Calculated properties

compound; case; theory; remark; infrared intensity I⊥ (per cell, field perpendicular to the surface plane) [km/mol]
(101) surface of α-cristobalite SiO₂ with 4.9 Q³ silanols/nm²; "band of the bend of CH bonded to two C and Ru (mixed with the C-C stretch of CH bonded to two C and Ru; the highest in wavenumber of 5 such; 2 modes per cell) at the reacting site before the step O-Ru(C5H5)* + H2O → O-Ru(OH)* + CpH (earlier: RuCp2 binds at O-H and loses Cp as CpH), 1.6 nm² surface cell"; PBEsol; not checked against measurements; 0.7